## ZrO2, Si migration by the interstitial mechanism, monoclinic, charge +4
RPA+ on HSE06's orbitals results
remark: this method missed its lab check
migration energy within the (1 0 0) plane: 2.40 eV

## zinc-blende GaSb, migration of the Ag interstitial, 1+ charge state
DFT-HSE06 results
migration barrier in all three dimensions: 0.27 eV

## GeO2, N migration by the interstitial mechanism, α-quartz, charge -1
CCSD(T) embedded in RPA+ results
remark: this method missed its lab check
migration barrier in all three dimensions: 1.77 eV

## Y5Ge3O in P63/mcm, O migration by the vacancy mechanism, path: the easiest
r²SCAN on a learned potential's paths results
E_mig: 1.87 eV

## BiSb₃Te₆ in No. 166, Te vacancy hopping, ion charge: -2, path: the easiest
HSE06 on a learned potential's paths results
E_mig: 0.93 eV

## diamond-cubic Si, vacancy-mediated B diffusion on the Si sublattice, neutral charge state, unpaired electrons: 1
RPA+ on r²SCAN's orbitals results
remark: r2SCAN's gap at that k-point is only 0.49 eV in one structure, and the RPA is unsure at small gaps; The program warned of lost_moment; this method missed its lab check
migration barrier in all three dimensions: 2.34 eV

## zinc-blende BAs, migration of the F interstitial, 1- charge state
DFT-HSE06 results
remark: this method missed its lab check
migration barrier in all three dimensions: 0.89 eV

## 3C-SiC, migration of the B interstitial, 3+ charge state
CCSD(T) embedded in RPA+ results
remark: this method missed its lab check
migration barrier in all three dimensions: 3.07 eV